compound & symmetry & functional & remark & ω$_{max}$(Γ) [cm^-1] \\
\hline
NiMn$_2$Cr & Fm-3m, #225 & PBEsol & doubtful; without LO-TO splitting & 259 \\
Al$_4$CoFeO$_8$ & F-43m, #216 & MACE-MPA-0 (machine-learned potential) & not the ground state; without LO-TO splitting & 735 \\
Pb2SeS & P-4m2 & PBEsol & without LO-TO splitting & 197 \\
ordered Mg$_{0.4}$Cd$_{0.2}$Zn$_{0.4}$O & I-4m2, #119 & SevenNet-0 (machine-learned potential) & without LO-TO splitting & 574 \\